| formula | space group | system | theory | remark | result |
|---|---|---|---|---|---|
| NiPd | R$\bar{3}$m | - | PW91 | - | density of states within about 0.2 eV of the Fermi level 1.622 states/eV per atom; mean Fermi velocity 2.811 10⁵ m/s; spin polarisation near the Fermi level -80.05 %; largest spin moment on one atom 0.836 μB |
| Sc4IrPtGa2 | R-3m | +1.6% biaxial strain in the (0001) plane | AM05 | - | density of states within about 0.2 eV of the Fermi level 0.498 states/eV per atom |
| MoTaS$_{4}$ | P$\bar{6}$m2 | - | PBE+D3(BJ) | - | density of states within about 0.2 eV of the Fermi level 0.391 states/eV per atom |
| WZrSe4 | P3m1 | - | r2SCAN+rVV10 | - | density of states within about 0.2 eV of the Fermi level 0.303 states/eV per atom |
| TiMo | R-3m | at 1.5 GPa | PBE | - | density of states within about 0.2 eV of the Fermi level 1.254 states/eV per atom; mean Fermi velocity 4.134 10⁵ m/s |
| HfWCN | P3m1 | - | r2SCAN | - | density of states within about 0.2 eV of the Fermi level 0.372 states/eV per atom; mean Fermi velocity 3.612 10⁵ m/s |
| WMo$_{2}$ | C2/m | +2% biaxial strain in the (001) plane, other dimensions held | PBEsol | - | density of states within about 0.2 eV of the Fermi level 0.557 states/eV per atom; energy relative to the unstrained cell 23.94 meV/atom; mean in-plane stress, positive in tension 12.14 GPa |
| cubic barium bismuth oxide | Fm$\bar{3}$m | - | revTPSS | - | density of states within about 0.2 eV of the Fermi level 0.104 states/eV per atom; energy relative to the C2/m structure 22.28 meV/atom |
| LuLaTe$_{6}$ | - | 2D sheet, -0.75% biaxial strain in its plane | PBEsol | doubtful | density of states within about 0.2 eV of the Fermi level 0.244 states/eV per atom |
| CaF2-type nickel disilicide | - | - | LDA | - | density of states within about 0.2 eV of the Fermi level 0.292 states/eV per atom; mean Fermi velocity 6.600 10⁵ m/s |
| Ba$_{2}$TiMnSb$_{4}$ | I$\bar{4}$m2 | +2.25% shear strain between [110] and [001] | AM05 | doubtful | density of states within about 0.2 eV of the Fermi level 0.534 states/eV per atom; spin polarisation near the Fermi level -79.93 %; largest spin moment on one atom 3.589 μB |
| Co6Cu | R-3m | +2% biaxial strain in the (0001) plane | PBEsol | - | density of states within about 0.2 eV of the Fermi level 0.992 states/eV per atom; spin polarisation near the Fermi level -68.00 %; largest spin moment on one atom 1.686 μB; energy relative to the unstrained cell 12.54 meV/atom; mean in-plane stress, positive in tension 8.853 GPa |
| VPtS$_{4}$ | P2/m | - | PBE | - | density of states within about 0.2 eV of the Fermi level 0.439 states/eV per atom; spin polarisation near the Fermi level 68.47 %; largest spin moment on one atom 1.503 μB |
| WNb$_{3}$ | P4/mmm | - | PBE | - | density of states within about 0.2 eV of the Fermi level 1.087 states/eV per atom |
| Co$_{2}$AgCu$_{2}$ | R$\bar{3}$m | - | PW91 | - | density of states within about 0.2 eV of the Fermi level 0.545 states/eV per atom; spin polarisation near the Fermi level -45.76 %; largest spin moment on one atom 1.690 μB |
| molybdenum mononitride (MoN) | P6$_{3}$/mmc | +1.6% uniaxial strain along [0001] | PBEsol | doubtful: the average over energy may be far from the value at the Fermi level itself, and can even change the other way | density of states within about 0.2 eV of the Fermi level 0.386 states/eV per atom |
| CuCo$_{2}$MnGe$_{2}$ | P$\bar{3}$m1 | +4.5% shear strain between [1-100] and [0001] | PBEsol | - | density of states within about 0.2 eV of the Fermi level 0.791 states/eV per atom; spin polarisation near the Fermi level -17.93 %; largest spin moment on one atom 2.814 μB; energy relative to the unstrained cell 2.384 meV/atom; shear stress 1.462 GPa |
| zinc germanium dinitride (ZnGeN$_{2}$) | P$\bar{6}$m2 | - | r2SCAN+D3(BJ) | - | density of states within about 0.2 eV of the Fermi level 0.313 states/eV per atom |
| ScVSi$_{2}$ | Pmma | at 7.5 GPa | PW91 | - | density of states within about 0.2 eV of the Fermi level 0.880 states/eV per atom |
| Hf3ZrTiN5 | Imm2 | - | r2SCAN | - | density of states within about 0.2 eV of the Fermi level 0.323 states/eV per atom |
| LaGa$_{2}$ | P6/mmm | +0.5% biaxial strain in the (0001) plane | revPBE+D3(BJ) | - | density of states within about 0.2 eV of the Fermi level 0.495 states/eV per atom; mean Fermi velocity 5.180 10⁵ m/s; energy relative to the unstrained cell 0.645 meV/atom; mean in-plane stress, positive in tension 0.876 GPa |
| Cu$_{2}$SiP$_{2}$ | Pmmm | at 5 GPa | PBE | doubtful | density of states within about 0.2 eV of the Fermi level 0.411 states/eV per atom |
| BaAg2Pb | R-3m | -2% uniaxial strain along [0001] | PBEsol | - | density of states within about 0.2 eV of the Fermi level 0.305 states/eV per atom; mean Fermi velocity 6.785 10⁵ m/s; uniaxial stress, positive in tension -0.752 GPa |
| SnSi$_{3}$ | P2$_{1}$/m | on the lattice of GeSi3 | LDA | doubtful | density of states within about 0.2 eV of the Fermi level 0.178 states/eV per atom |
| ZrTiS2Se2 | Pm | +1.2% biaxial strain in the (100) plane | PBEsol | doubtful | density of states within about 0.2 eV of the Fermi level 0.132 states/eV per atom |
| Ag$_{5}$In$_{4}$Sn | Cm | -2% biaxial strain in the (010) plane | PBEsol | - | density of states within about 0.2 eV of the Fermi level 0.332 states/eV per atom; mean in-plane stress, positive in tension -0.865 GPa |
| RuAuAg$_{2}$ | Pmm2 | - | LDA | - | density of states within about 0.2 eV of the Fermi level 0.738 states/eV per atom; mean Fermi velocity 3.528 10⁵ m/s |
| MoCo$_{3}$ | Pm$\bar{3}$m | on the lattice of NbCo3 | PBE | - | density of states within about 0.2 eV of the Fermi level 0.864 states/eV per atom; mean Fermi velocity 2.293 10⁵ m/s; spin polarisation near the Fermi level -8.12 %; largest spin moment on one atom 0.283 μB |
| orthorhombic nickel monosilicide | Pnma | at 1.5 GPa | revTPSS | - | density of states within about 0.2 eV of the Fermi level 0.251 states/eV per atom |
| Hf2Ta3C5 | R-3m | +2% biaxial strain in the (0001) plane, other dimensions held | PBEsol | - | density of states within about 0.2 eV of the Fermi level 0.284 states/eV per atom; energy relative to the unstrained cell 20.04 meV/atom; mean in-plane stress, positive in tension 13.48 GPa |
| Rb$_{2}$Sn$_{2}$H$_{5}$Br | P4/mmm | at 4 GPa | optB86b-vdW | doubtful | density of states within about 0.2 eV of the Fermi level 0.068 states/eV per atom |
| WVN$_{2}$ | Pmm2 | on the lattice of NbVN2 | LDA (VWN) | - | density of states within about 0.2 eV of the Fermi level 0.511 states/eV per atom; mean Fermi velocity 3.719 10⁵ m/s |